DFT results

When an O atom (bonded to 1 In, 1 Ga and 2 Zn; 3.06 Å from the defect) at an O vacancy (charge 0; the missing O was bonded to 1 Ga and 2 Zn; nearest metals Ga at 1.5 Å, Zn at 1.5 Å, Zn at 2.2 Å, Ga at 3.2 Å and Ga at 3.6 Å) in a-InGaZnO$_4$ is calculated with r²SCAN (remark: not checked against measurements; a learned potential made the glass; with the core hole its sign may differ), the O 1s binding energy shift in the initial-state approximation, relative to the O mean in the pristine film is -0.14 eV and the initial-state O 1s core-level binding energy shift relative to the same atom in the defect-free structure is -0.14 eV. We ran r²SCAN on an O atom (of a hydroxyl; neighbours Zn at 1.91 Å (which has 4 O), Zn at 2.00 Å (3 O); H at 0.979 Å; 0.98 Å from the defect) at interstitial H (charge -1; as a hydroxyl; nearest metals Zn at 2.5 Å, Zn at 2.6 Å, In at 2.6 Å, In at 2.8 Å and Ga at 2.8 Å) in amorphous In-Ga-Zn oxide (In:Ga:Zn = 2:1:1) (remark: not checked against measurements; a learned potential made the glass; metals trap two of the electrons, and in HSE06 such forms are almost never as stable as charge +1; includes a lasting rearrangement of the glass; without the cell's charged background, about 0.2 eV higher per unit of positive charge; with the core hole its sign may differ) and found that its O 1s binding energy shift in the initial-state approximation, relative to the O mean in the pristine film is -0.50 eV and its initial-state O 1s core-level binding energy shift relative to the same atom in the defect-free structure is -0.35 eV. When an O atom (bonded to 1 In and 2 Ga; to 1 In and 3 Ga without the defect; 3.88 Å from the defect) at interstitial H (charge -1; as a hydroxyl; nearest metals Ga at 2.3 Å, Zn at 2.5 Å, Ga at 2.8 Å, Zn at 2.8 Å and Ga at 2.9 Å) in a-InGaZnO (In:Ga:Zn = 1:3:2) is calculated with r²SCAN (remark: not checked against measurements; a learned potential made the glass; metals trap two of the electrons, and in HSE06 such forms are almost never as stable as charge +1; without the cell's charged background, about 0.2 eV higher per unit of positive charge; with the core hole its sign may differ), the O 1s binding energy shift in the initial-state approximation, relative to the O mean in the pristine film is 0.33 eV and the initial-state O 1s core-level binding energy shift relative to the same atom in the defect-free structure is 0.07 eV. When an O atom (neighbours In at 2.10 Å (which has 5 O), In at 2.18 Å (6 O), In at 2.25 Å (5 O), In at 2.32 Å (5 O); 1.45 Å from the defect) at an O vacancy holding one H (charge -1; as H on metal; the missing O was bonded to 3 In and 1 Zn; nearest metals Zn at 1.7 Å, In at 2.1 Å, In at 2.4 Å, In at 2.5 Å and In at 3.5 Å) in a-InGaZnO (In:Ga:Zn = 3:1:2) is calculated with r²SCAN (remark: not checked against measurements; a learned potential made the glass; it may ionize in a larger cell; metals trap two of the electrons, and in HSE06 such forms are almost never as stable as charge +1; without the cell's charged background, about 0.2 eV higher per unit of positive charge; with the core hole its sign may differ), the O 1s binding energy shift in the initial-state approximation, relative to the O mean in the pristine film is -0.14 eV and the initial-state O 1s core-level binding energy shift relative to the same atom in the defect-free structure is -0.42 eV. When an O atom (bonded to 4 In; 3.86 Å from the defect) at an O vacancy holding one H (charge -1; as H on metal; the missing O was bonded to 3 In; nearest metals In at 2.1 Å, In at 2.4 Å, In at 2.5 Å, In at 3.2 Å and In at 3.6 Å) in a-In$_2$O$_3$ is calculated with r²SCAN (remark: not checked against measurements; a learned potential made the glass; it may ionize in a larger cell; metals trap two of the electrons, and in HSE06 such forms are almost never as stable as charge +1; includes a lasting rearrangement of the glass; without the cell's charged background, about 0.2 eV higher per unit of positive charge; with the core hole its sign may differ), the O 1s binding energy shift in the initial-state approximation, relative to the O mean in the pristine film is -0.16 eV and the initial-state O 1s core-level binding energy shift relative to the same atom in the defect-free structure is -0.20 eV. We ran r²SCAN on an O atom (bonded to 3 Ga; 2.44 Å from the defect) at an O vacancy holding one H (charge -1; as H on metal; the missing O was bonded to 4 Ga; nearest metals Ga at 1.9 Å, Ga at 2.1 Å, Ga at 2.2 Å, Ga at 2.3 Å and Ga at 3.2 Å) in a-Ga$_2$O$_3$ (remark: not checked against measurements; a learned potential made the glass; metals trap two of the electrons, and in HSE06 such forms are almost never as stable as charge +1; without the cell's charged background, about 0.2 eV higher per unit of positive charge; with the core hole its sign may differ) and found that its O 1s binding energy shift in the initial-state approximation, relative to the O mean in the pristine film is -0.33 eV and its initial-state O 1s core-level binding energy shift relative to the same atom in the defect-free structure is -0.05 eV. We ran r²SCAN on an O atom (bonded to 2 In and 1 Ga; 3.89 Å from the defect) at an O vacancy holding two H (charge +2; as one H on metal and a hydroxyl; the missing O was bonded to 1 In and 3 Zn; nearest metals Zn at 1.8 Å, In at 2.0 Å, Zn at 2.4 Å, Zn at 2.4 Å and In at 3.6 Å) in a-InGaZnO (In:Ga:Zn = 5:1:6) (remark: not checked against measurements; a learned potential made the glass; includes a lasting rearrangement of the glass; without the cell's charged background, about 0.2 eV higher per unit of positive charge; with the core hole its sign may differ) and found that its O 1s binding energy shift in the initial-state approximation, relative to the O mean in the pristine film is 0.11 eV and its initial-state O 1s core-level binding energy shift relative to the same atom in the defect-free structure is 0.16 eV. When an O atom (bonded to 3 In; 2.97 Å from the defect) at an O vacancy holding one H (charge +1; as H on metal; the missing O was bonded to 4 In; nearest metals In at 2.2 Å, In at 2.2 Å, In at 2.5 Å, In at 3.1 Å and Zn at 3.4 Å) in amorphous In-Ga-Zn oxide (In:Ga:Zn = 10:1:1) is calculated with r²SCAN (remark: not checked against measurements; a learned potential made the glass; without the cell's charged background, about 0.2 eV higher per unit of positive charge; with the core hole its sign may differ), the O 1s binding energy shift in the initial-state approximation, relative to the O mean in the pristine film is -0.27 eV and the initial-state O 1s core-level binding energy shift relative to the same atom in the defect-free structure is 0.07 eV. When an O atom (bonded to 2 In, 1 Ga and 1 Zn; to 1 In, 1 Ga and 1 Zn without the defect; 3.31 Å from the defect) at interstitial H (charge -1; as a hydroxyl; nearest metals Zn at 2.5 Å, In at 2.7 Å, Zn at 2.7 Å, In at 3.0 Å and Ga at 3.1 Å) in amorphous In-Ga-Zn oxide (In:Ga:Zn = 2:2:1) is calculated with r²SCAN (remark: not checked against measurements; a learned potential made the glass; metals trap two of the electrons, and in HSE06 such forms are almost never as stable as charge +1; without the cell's charged background, about 0.2 eV higher per unit of positive charge; with the core hole its sign may differ), the O 1s binding energy shift in the initial-state approximation, relative to the O mean in the pristine film is 0.11 eV and the initial-state O 1s core-level binding energy shift relative to the same atom in the defect-free structure is 0.05 eV. When an O atom (neighbours Zn at 1.90 Å (which has 4 O), Zn at 1.92 Å (4 O), Zn at 2.01 Å (4 O), In at 2.36 Å (6 O); H at 2.27 Å; 2.27 Å from the defect) at interstitial H (charge -1; as H on metal; nearest metals Zn at 1.6 Å, Zn at 1.7 Å, In at 2.7 Å, Zn at 2.7 Å and In at 2.8 Å) in amorphous In-Zn oxide (In:Zn = 1:3) is calculated with r²SCAN (remark: not checked against measurements; a learned potential made the glass; usually not the lowest form at this charge; without the cell's charged background, about 0.2 eV higher per unit of positive charge; with the core hole its sign may differ), the O 1s binding energy shift in the initial-state approximation, relative to the O mean in the pristine film is -0.24 eV and the initial-state O 1s core-level binding energy shift relative to the same atom in the defect-free structure is -0.39 eV. We ran r²SCAN on an O atom (bonded to 2 In and 2 Zn; 2.79 Å from the defect) at an O vacancy holding two H (charge +2; as one H on metal and a hydroxyl; the missing O was bonded to 2 In and 2 Zn; nearest metals In at 2.0 Å, Zn at 2.1 Å, In at 2.7 Å, Zn at 3.3 Å and Zn at 3.4 Å) in amorphous InZnO_x (In/Zn = 2/1) (remark: not checked against measurements; a learned potential made the glass; without the cell's charged background, about 0.2 eV higher per unit of positive charge; with the core hole its sign may differ) and found that its O 1s binding energy shift in the initial-state approximation, relative to the O mean in the pristine film is 0.00 eV and its initial-state O 1s core-level binding energy shift relative to the same atom in the defect-free structure is -0.13 eV. We ran r²SCAN on an O atom (bonded to 2 In and 2 Ga; 3.27 Å from the defect) at an O vacancy (charge 0; the missing O was bonded to 2 In and 2 Ga; nearest metals Ga at 1.5 Å, Ga at 1.7 Å, In at 2.3 Å, In at 2.4 Å and Ga at 3.4 Å) in a-InGaZnO (In:Ga:Zn = 4:1:1) (remark: not checked against measurements; a learned potential made the glass; the structure isn't a minimum in HSE06; with the core hole its sign may differ) and found that its O 1s binding energy shift in the initial-state approximation, relative to the O mean in the pristine film is 0.03 eV and its initial-state O 1s core-level binding energy shift relative to the same atom in the defect-free structure is -0.04 eV. We ran r²SCAN on an O atom (bonded to 1 In, 1 Ga and 1 Zn; 3.50 Å from the defect) at interstitial H (charge -1; as a hydroxyl; nearest metals Zn at 2.5 Å, Zn at 2.5 Å, Zn at 2.5 Å, Ga at 3.2 Å and Ga at 3.2 Å) in a-InGaZnO (In:Ga:Zn = 1:2:1) (remark: not checked against measurements; a learned potential made the glass; metals trap two of the electrons, and in HSE06 such forms are almost never as stable as charge +1; includes a lasting rearrangement of the glass; without the cell's charged background, about 0.2 eV higher per unit of positive charge; with the core hole its sign may differ) and found that its O 1s binding energy shift in the initial-state approximation, relative to the O mean in the pristine film is 0.31 eV and its initial-state O 1s core-level binding energy shift relative to the same atom in the defect-free structure is 0.18 eV. We ran r²SCAN on an O atom (bonded to 3 In; 3.74 Å from the defect) at interstitial H (charge +1; as a hydroxyl; nearest metals In at 2.6 Å, In at 2.7 Å, In at 2.9 Å, In at 3.0 Å and In at 3.2 Å) in amorphous In-Zn oxide (In:Zn = 5:1) (remark: not checked against measurements; a learned potential made the glass; without the cell's charged background, about 0.2 eV higher per unit of positive charge; with the core hole its sign may differ) and found that its O 1s binding energy shift in the initial-state approximation, relative to the O mean in the pristine film is -0.47 eV and its initial-state O 1s core-level binding energy shift relative to the same atom in the defect-free structure is -0.04 eV. We ran r²SCAN on an O atom (bonded to 3 In and 1 Ga; 3.07 Å from the defect) at an O vacancy holding two H (charge +2; as one H on metal and a hydroxyl; the missing O was bonded to 1 In and 2 Ga; nearest metals Ga at 1.8 Å, Ga at 1.9 Å, In at 2.4 Å, Ga at 3.4 Å and In at 3.8 Å) in amorphous InGaO_x (In/Ga = 1/1) (remark: not checked against measurements; a learned potential made the glass; without the cell's charged background, about 0.2 eV higher per unit of positive charge; with the core hole its sign may differ) and found that its O 1s binding energy shift in the initial-state approximation, relative to the O mean in the pristine film is 0.08 eV and its initial-state O 1s core-level binding energy shift relative to the same atom in the defect-free structure is -0.04 eV. When an O atom (bonded to 4 In; 3.14 Å from the defect) at interstitial H (charge -1; as a hydroxyl; nearest metals Zn at 2.4 Å, In at 2.6 Å, In at 2.7 Å, In at 2.7 Å and In at 2.8 Å) in amorphous In-Ga-Zn oxide (In:Ga:Zn = 5:1:3) is calculated with r²SCAN (remark: not checked against measurements; a learned potential made the glass; it may ionize in a larger cell; metals trap two of the electrons, and in HSE06 such forms are almost never as stable as charge +1; without the cell's charged background, about 0.2 eV higher per unit of positive charge; with the core hole its sign may differ), the O 1s binding energy shift in the initial-state approximation, relative to the O mean in the pristine film is 0.31 eV and the initial-state O 1s core-level binding energy shift relative to the same atom in the defect-free structure is 0.40 eV. When an O atom (bonded to 1 In, 1 Ga and 2 Zn; 3.47 Å from the defect) at an O vacancy holding one H (charge -1; as H on metal; the missing O was bonded to 4 Zn; nearest metals Zn at 1.5 Å, Zn at 1.7 Å, In at 2.1 Å, Zn at 2.7 Å and Zn at 3.3 Å) in a-InGaZnO (In:Ga:Zn = 1:1:4) is calculated with r²SCAN (remark: not checked against measurements; a learned potential made the glass; it may ionize in a larger cell; metals trap two of the electrons, and in HSE06 such forms are almost never as stable as charge +1; without the cell's charged background, about 0.2 eV higher per unit of positive charge; with the core hole its sign may differ), the O 1s binding energy shift in the initial-state approximation, relative to the O mean in the pristine film is 0.05 eV and the initial-state O 1s core-level binding energy shift relative to the same atom in the defect-free structure is -0.06 eV. When an O atom (bonded to 2 Ga and 1 Zn; 2.86 Å from the defect) at an O vacancy holding two H (charge +2; as one H on metal and a hydroxyl; the missing O was bonded to 1 Ga and 3 Zn; nearest metals Ga at 1.7 Å, Zn at 2.0 Å, Zn at 2.1 Å, Zn at 2.4 Å and Ga at 3.3 Å) in amorphous In-Ga-Zn oxide (In:Ga:Zn = 1:3:6) is calculated with r²SCAN (remark: not checked against measurements; a learned potential made the glass; includes a lasting rearrangement of the glass; without the cell's charged background, about 0.2 eV higher per unit of positive charge; with the core hole its sign may differ), the O 1s binding energy shift in the initial-state approximation, relative to the O mean in the pristine film is 0.18 eV and the initial-state O 1s core-level binding energy shift relative to the same atom in the defect-free structure is -0.09 eV. When an O atom (bonded to 3 Ga; 2.51 Å from the defect) at an O vacancy (charge 0; the missing O was bonded to 2 Ga and 1 Zn; nearest metals Ga at 1.6 Å, Ga at 1.8 Å, Zn at 2.5 Å, Ga at 3.0 Å and Ga at 3.3 Å) in amorphous GaZnO_x (Ga/Zn = 5/1) is calculated with r²SCAN (remark: not checked against measurements; a learned potential made the glass; with the core hole its sign may differ), the O 1s binding energy shift in the initial-state approximation, relative to the O mean in the pristine film is 0.14 eV and the initial-state O 1s core-level binding energy shift relative to the same atom in the defect-free structure is 0.00 eV. When an O atom (bonded to 1 In, 1 Ga and 2 Zn; 3.24 Å from the defect) at interstitial H (charge +1; as a hydroxyl; nearest metals Zn at 2.5 Å, Zn at 2.6 Å, In at 2.7 Å, In at 2.8 Å and Ga at 2.9 Å) in a-InGaZnO (In:Ga:Zn = 1:1:2) is calculated with r²SCAN (remark: not checked against measurements; a learned potential made the glass; includes a lasting rearrangement of the glass; without the cell's charged background, about 0.2 eV higher per unit of positive charge; with the core hole its sign may differ), the O 1s binding energy shift in the initial-state approximation, relative to the O mean in the pristine film is 0.61 eV and the initial-state O 1s core-level binding energy shift relative to the same atom in the defect-free structure is 0.24 eV. When an O atom (bonded to 1 In, 1 Ga and 1 Zn; 2.77 Å from the defect) at interstitial H (charge -1; as a hydroxyl; nearest metals Zn at 2.3 Å, In at 2.5 Å, Zn at 2.5 Å, In at 2.6 Å and Ga at 2.7 Å) in amorphous In-Ga-Zn oxide (In:Ga:Zn = 2:1:2) is calculated with r²SCAN (remark: not checked against measurements; a learned potential made the glass; it may ionize in a larger cell; metals trap two of the electrons, and in HSE06 such forms are almost never as stable as charge +1; includes a lasting rearrangement of the glass; without the cell's charged background, about 0.2 eV higher per unit of positive charge; with the core hole its sign may differ), the O 1s binding energy shift in the initial-state approximation, relative to the O mean in the pristine film is 0.26 eV and the initial-state O 1s core-level binding energy shift relative to the same atom in the defect-free structure is 0.41 eV. When an O atom (neighbours Zn at 1.84 Å (which has 4 O), Zn at 1.89 Å (4 O), Zn at 1.91 Å (3 O); 2.93 Å from the defect) at interstitial H (charge -1; as H on metal; nearest metals Zn at 1.6 Å, Zn at 1.7 Å, Zn at 3.2 Å, Zn at 3.2 Å and Zn at 3.2 Å) in amorphous GaZnO_x (Ga/Zn = 1/5) is calculated with r²SCAN (remark: not checked against measurements; a learned potential made the glass; usually not the lowest form at this charge; without the cell's charged background, about 0.2 eV higher per unit of positive charge; with the core hole its sign may differ), the O 1s binding energy shift in the initial-state approximation, relative to the O mean in the pristine film is -0.87 eV and the initial-state O 1s core-level binding energy shift relative to the same atom in the defect-free structure is -0.95 eV.